Computed values

formula & space group & system & method & remark & formation energy [eV/atom] \\
\hline
orthorhombic AgLiIn$_{2}$Te$_{4}$ & No. 39 & - & DFT-LDA & doubtful: it includes the strain energy of another functional's geometry & -0.33 \\
LaH3 & P63/mmc & - & PBEsol+D3(BJ) & - & -0.72 \\
rhombohedral MgLa$_{2}$SiO$_{6}$ & No. 148 & - & r2SCAN meta-GGA & - & -3.50 \\
trigonal BaZrPd$_{2}$Sb$_{2}$ & No. 164 & - & MACE-MPA-0 (machine-learned potential) & - & -0.87 \\
rhombohedral SmAuO$_{2}$ & No. 166 & - & r2SCAN meta-GGA & doubtful: it includes the strain energy of another functional's geometry & -2.22 \\
rhombohedral Cd$_{7}$ZnSeTe$_{7}$ & No. 160 & - & r2SCAN meta-GGA & - & -0.57 \\
rhombohedral Cd$_{3}$Zn$_{2}$Se$_{2}$Te$_{3}$ & No. 160 & - & WC & doubtful: it includes the strain energy of another functional's geometry & -0.35 \\
Cs2AuSb & Cmcm & - & r2SCAN meta-GGA & - & -0.64 \\
trigonal Ni$_{8}$AuInSn$_{2}$ & No. 156 & - & DFT-LDA & doubtful: it includes the strain energy of another functional's geometry & -0.09 \\
NiAs-type PtBi & No. 194 & - & r2SCAN meta-GGA & - & -0.28 \\
orthorhombic FePd$_{3}$Pt$_{5}$ & No. 44 & spins ferromagnetic & optB86b-vdW & doubtful: it includes the strain energy of another functional's geometry & -0.11 \\
tetragonal Nb$_{2}$Fe$_{2}$In & No. 127 & - & DFT (PBEsol) & - & -0.04 \\